Calculated properties

Q: What does hybrid DFT (HSE06) give for InGa2Al3P6 in P3m1?
A: The speed of sound (shear waves, polycrystal) is 3.775 km s⁻¹ and the Θ_D (elastic) is 450.8 K.

Q: What does DFT (r2SCAN) give for YSc2N3 in Pmmn?
A: The speed of sound (shear waves, polycrystal) is 5.508 km s⁻¹ and the Θ_D (elastic) is 778.8 K.

Task: estimate the DFT (PBEsol) result for Ag2RbCs3P2 in Pm.
Answer: speed of sound (shear waves, polycrystal) 1.284 km s⁻¹ and Θ_D (elastic) 134.2 K

Task: estimate the PET-OMat-S (machine-learned potential) result for Rh8CoNi in P2/m.
Answer: speed of sound (shear waves, polycrystal) 3.377 km s⁻¹ and Θ_D (elastic) 468.5 K

Q: What does DFT (PBEsol) give for AgNiY2 in Amm2?
A: The speed of sound (shear waves, polycrystal) is 1.919 km s⁻¹ and the Θ_D (elastic) is 231.1 K.

Task: estimate the MACE-MPA-0 (machine-learned potential) result for Pd2Ni4Mg3Sb3 in Imm2.
Answer: speed of sound (shear waves, polycrystal) 1.878 km s⁻¹ and Θ_D (elastic) 251.8 K

Q: What does DFT (PBEsol) give for InB4PSb4 in I-4?
A: The speed of sound (shear waves, polycrystal) is 3.378 km s⁻¹ and the Θ_D (elastic) is 418.7 K.

Q: What does DFT (PBEsol) give for BiCaBaSbO6 in R3?
A: The speed of sound (shear waves, polycrystal) is 2.880 km s⁻¹ and the Θ_D (elastic) is 389.8 K.

Q: What does HISS+SOC give for ordered Si1.5Ge1.5N4 in R-3m?
A: The speed of sound (shear waves, polycrystal) is 6.581 km s⁻¹ and the Θ_D (elastic) is 1048 K.

Q: What does DFT (PBEsol) give for WTi in Cmmm?
A: The speed of sound (shear waves, polycrystal) is 2.213 km s⁻¹ and the Θ_D (elastic) is 297.1 K.

Task: estimate the PET-OMAD-S+D3(BJ) (machine-learned potential) result for Zr2Cu4Se5S in Cm.
Answer: speed of sound (shear waves, polycrystal) 2.145 km s⁻¹ and Θ_D (elastic) 269.6 K

Task: estimate the DFT (r2SCAN) result for BiMg3I3 in Pm.
Answer: speed of sound (shear waves, polycrystal) 1.256 km s⁻¹ and Θ_D (elastic) 121.3 K

Task: estimate the PET-MAD-S 1.6 (machine-learned potential) result for Sn3Si6C in Cm.
Answer: speed of sound (shear waves, polycrystal) 3.395 km s⁻¹ and Θ_D (elastic) 401.4 K

Q: What does PET-MAD-S 1.6 (machine-learned potential) give for Ga3AlPBiAs2 in Pm?
A: The speed of sound (shear waves, polycrystal) is 2.647 km s⁻¹ and the Θ_D (elastic) is 302.4 K.

Task: estimate the DFT (PBEsol) result for Ni2W in Immm.
Answer: speed of sound (shear waves, polycrystal) 2.882 km s⁻¹ and Θ_D (elastic) 419.6 K

Q: What does DFT (PBEsol) give for Pd2Ti in Immm?
A: The speed of sound (shear waves, polycrystal) is 2.271 km s⁻¹ and the Θ_D (elastic) is 310.6 K.

Q: What does PET-MAD-S 1.6 (machine-learned potential) give for Al6Mg2CaC6 in P-31m?
A: The speed of sound (shear waves, polycrystal) is 5.762 km s⁻¹ and the Θ_D (elastic) is 826.0 K.

Q: What does DFT (PBEsol) give for ordered LaSb0.75As0.25 in Pm-3m?
A: The speed of sound (shear waves, polycrystal) is 2.275 km s⁻¹ and the Θ_D (elastic) is 236.5 K.

Task: estimate the DFT (PBEsol) result for Zr3PbO8 in C222.
Answer: speed of sound (shear waves, polycrystal) 2.285 km s⁻¹ and Θ_D (elastic) 315.0 K

Task: estimate the DFT (r2SCAN) result for Ga2CrN3 in C2/m.
Answer: speed of sound (shear waves, polycrystal) 4.924 km s⁻¹ and Θ_D (elastic) 772.6 K

Task: estimate the DFT (PBEsol) result for HgCd2Mg2Se5 in Imm2.
Answer: speed of sound (shear waves, polycrystal) 1.680 km s⁻¹ and Θ_D (elastic) 186.8 K

Task: estimate the MACE-MPA-0 (machine-learned potential) result for Lu2Sc4TaO12 in P1.
Answer: speed of sound (shear waves, polycrystal) 3.274 km s⁻¹ and Θ_D (elastic) 473.5 K

Q: What does DFT (PBEsol) give for KSnH in P21/m?
A: The speed of sound (shear waves, polycrystal) is 1.720 km s⁻¹ and the Θ_D (elastic) is 191.1 K.

Q: What does PET-OMAD-S+D3(BJ) (machine-learned potential) give for In2P2S2Te3Se3 in P1 (remark: doubtful: it relaxed to a cell whose proportions differ from the given one's by over 8%)?
A: The speed of sound (shear waves, polycrystal) is 1.684 km s⁻¹ and the Θ_D (elastic) is 187.6 K.